orthorhombic Ge1 Si1 Sn2 [Pmm2, #25], under uniaxial strain of -0.75% in the [010] direction by BLYP → volume 30.9 Å3/atom
tetragonal Ca2 Li1 N1 Se1 [P4/mmm, #123] by PET-MAD-S 1.6+D3(BJ) (machine-learned potential) → volume 18.1 Å3/atom
rhombohedral Ge4 Si3 Sn1 [R3m, #160] by DFT (r2SCAN) → volume 23.1 Å3/atom
cubic Ge1 Li1 Ru1 Ta1 [F-43m, #216] by PET-OMat-S (machine-learned potential) → volume 14.3 Å3/atom